[rVV10] Cu2Sb-type manganese aluminum germanide (100) [P4/nmm], d_slab = 7.7 Å: net magnetic moment μ = 0.71 μ_B/atom
[DFT (PBEsol)] PtNi6 (100) [C2/m], d_slab = 14.9 Å: net magnetic moment μ = 0.59 μ_B/atom
[rev-vdW-DF2] pyrochroite H2MnO2, ultrathin sheet, 2L (remark: not the ground state): net magnetic moment μ = 1.00 μ_B/atom
[DFT (PBEsol)] TiVO4 [Pc]: net magnetic moment μ = 0.17 μ_B/atom
[r2SCAN+rVV10] NiAs-type CrSb [P63/mmc], (10-10) surface, 3.4 Å film: net magnetic moment μ = 1.60 μ_B/atom
[DFT (r2SCAN)] tapiolite ferrous tantalate (100), d_slab = 7.2 Å: net magnetic moment μ = 0.44 μ_B/atom
[r2SCAN+rVV10] LaMnAs (100) [P4/nmm], d_slab = 10.0 Å: net magnetic moment μ = 0.78 μ_B/atom
[DFT (r2SCAN)] MnCoAl2 [P4/mmm]: net magnetic moment μ = 0.59 μ_B/atom
[DFT (PBEsol)] Fe2As (diiron arsenide) [P4/nmm], (100) surface plane, d_slab = 8.9 Å: net magnetic moment μ = 1.29 μ_B/atom
[DFT-LDA] Mn6MgInC2 [Fm-3m]: net magnetic moment μ = 0.92 μ_B/atom
[DFT (PBE)] ramsdellite manganese(IV) oxide (001) [Pnma], d_slab = 9.2 Å (remark: not the ground state): net magnetic moment μ = 1.00 μ_B/atom
[DFT (PBE)] face-centered cubic nickel: net magnetic moment μ = 0.63 μ_B/atom [experiment: saturation moment per atom 0.605 μB]
[DFT (PBEsol)] Fe2CoNiB2 (110) [Fmm2], d_slab = 3.6 Å: net magnetic moment μ = 0.99 μ_B/atom
[DFT-LDA] Sr2VO4, (001) film, about 13 Å thick: net magnetic moment μ = 0.11 μ_B/atom
[HSEsol] GeCr2SiSe6 [R3]: net magnetic moment μ = 0.60 μ_B/atom
[DFT (PBEsol)] ThCr2Si2-type LaCo2P2 (101), d_slab = 10.6 Å: net magnetic moment μ = 0.00 μ_B/atom
[DFT (PBEsol)] FeCo2, slab model of the (001) surface, thickness ≈ 8 Å, indexed as {0001} in the underlying hexagonal cell, Ru substituted for the outermost Fe: net magnetic moment μ = 1.46 μ_B/atom
[WC] NiFe [R-3m]: net magnetic moment μ = 1.55 μ_B/atom [experiment: Fe0.5Ni0.5 (alloy, Fm-3m): saturation moment per atom 1.56 μB (single crystal, 300 K, disordered, volume magnetization)]
[DFT (PBEsol)] MgO (magnesia), slab model of the (110) surface, approx. thickness 7 Å, Ni instead of the outermost Mg: net magnetic moment μ = 0.40 μ_B/atom
[DFT (PBEsol)] tetragonal rutile vanadium(IV) oxide (100), d_slab = 4.6 Å: net magnetic moment μ = 0.33 μ_B/atom
[DFT (PBEsol)] bcc Fe [Im-3m], (110) surface, 5.9 Å film: net magnetic moment μ = 2.52 μ_B/atom
[DFT (PBEsol)] Cr4SO3Br4, sheet: net magnetic moment μ = 1.00 μ_B/atom
[DFT (PBEsol)] Co2PtNi2 (11-20) [R3m], d_slab = 5.1 Å: net magnetic moment μ = 1.06 μ_B/atom
[PW91] VSnO4 [I4_1md]: net magnetic moment μ = 0.17 μ_B/atom